Simulation summary

* otherwise clean Si(001)-2×1, band of the Ge-H stretch of GeH bonded to Ge and two Si (2 modes per cell) at the reacting site before the step H* + H* → H2(g) (at the two atoms of one dimer (Ge-H and Ge-H)), 2.4 nm² cell: DFT-PBEsol average interatomic distance in the bonds that stretch 1.546 Å
* Q³ α-cristobalite SiO2(101) surface (4.9 SiOH nm⁻²), band of the antisymmetric Hf-Cl stretch of Cl bonded to Hf (the higher in wavenumber of 2 such; one mode per cell) at the reacting site after the step Hf-O-H* + HfCl4 → Hf-O-HfCl3* + HCl (earlier: HfCl4 binds at O-H and loses Cl as HCl, then H2O replaces the grafted group's Cl with OH, releasing HCl (three times)), 1.6 nm² per periodic cell: rev-vdW-DF2 (remark: the product may have lower forms) average interatomic distance in the bonds that stretch 2.333 Å